1. VWO$_5$ in #38: PET-OMat-S (machine-learned potential) (remark: without LO-TO splitting) top zone-centre optical mode 848 1/cm
2. Sr₂HfRuO₆ in #87, +0.8% uniaxial strain along [100]: RPBE magnetic moment per atom 0.20 μ_B/atom